Computed values

Calculations on Zr3GeO8 (space group P-43m, cubic) with HISS (remark: doubtful: the cell and its end members may not have kept one structure) yield a formation energy referenced to the Pbcn phases of GeO2 and ZrO2 of -51.93 meV atom⁻¹. Calculations on ZrGeO4 (space group P4/nbm) with LDA (remark: doubtful: it includes the strain energy of another functional's geometry) yield a formation energy referenced to the Pbcn phases of GeO2 and ZrO2 of -32.03 meV atom⁻¹.